Calculated properties

With LAK ΔSCF on r2SCAN geometries, we obtain for an O atom (neighbours Ga at 1.77 Å (which has 4 O), Zn at 1.89 Å (3 O), Zn at 1.97 Å (4 O); 2.94 Å from the defect) at an O vacancy (charge +2; the missing O was bonded to 3 Ga; nearest metals Ga at 2.3 Å, Ga at 2.3 Å, Ga at 2.9 Å, Zn at 3.0 Å and Ga at 3.0 Å) in a-In–Ga–Zn–O with cation ratio In:Ga:Zn = 1:4:1 (remark: not checked against measurements; a learned potential made the glass; includes a lasting rearrangement of the glass; without the cell's charged background, about 0.2 eV higher per unit of positive charge) a core-level O 1s binding-energy shift (relative to its element's mean in the defect-free film) of 0.23 eV.
Calculations on a C atom (in a molecule with no bond to the surface; bonded to 4 C; C-C 1.53 to 1.54 Å) of intact adsorbed 2,2,6,6-tetramethyl-3,5-heptanedione (enol) on hydroxylated α-Al2O3(0001), with 15.3 bridging OH per nm² (coverage 0.73 per nm²) with r2SCAN ΔSCF on r2SCAN+rVV10 geometries (remark: not checked against measurements) yield a core-level C 1s binding-energy shift (relative to C bonded to 4 C in gaseous Hthd, 1.53, 1.53, 1.54 and 1.54 Å from its heavy neighbours) of -0.49 eV, an initial-state part of the C 1s shift (relative to C bonded to 4 C in gaseous Hthd, 1.53, 1.53, 1.54 and 1.54 Å from its heavy neighbours) of 0.21 eV and a final-state (screening) part of the C 1s shift (relative to C bonded to 4 C in gaseous Hthd, 1.53, 1.53, 1.54 and 1.54 Å from its heavy neighbours) of -0.70 eV.